Crystal	Symmetry	Method	Result
Y5C3P	C2/m	DFT (r2SCAN)	crystallographic density Dx 4.72 g/cc; energy relative to competing phases 38 meV per atom; atomisation energy per atom 5.92 eV/atom; DOS(EF) 0.30 per eV per atom
TlFeO2	Ima2	r²SCAN+U	crystallographic density Dx 7.47 g/cc; energy relative to competing phases -15 meV per atom
Y3VC2N2	P63/mmc	DFT (r2SCAN)	crystallographic density Dx 5.74 g/cc; energy relative to competing phases 24 meV per atom; atomisation energy per atom 6.47 eV/atom; DOS(EF) 0.19 per eV per atom
TiMo4Ga2	P2/c	DFT (r2SCAN)	crystallographic density Dx 8.80 g/cc; energy relative to competing phases 57 meV per atom; atomisation energy per atom 4.92 eV/atom; DOS(EF) 0.43 per eV per atom
SmBiMoO5	P-1	r²SCAN+rVV10	crystallographic density Dx 8.15 g/cc; energy relative to competing phases 94 meV per atom
SnTeO4	Cmcm	r²SCAN+rVV10	crystallographic density Dx 6.48 g/cc; energy relative to competing phases 115 meV per atom; atomisation energy per atom 4.32 eV/atom
scandium carbodiimide	R-3c	SCAN	crystallographic density Dx 2.36 g/cc
Ga2MoO6	Pbcn	DFT (r2SCAN)	crystallographic density Dx 5.52 g/cc; energy relative to competing phases 60 meV per atom; atomisation energy per atom 5.17 eV/atom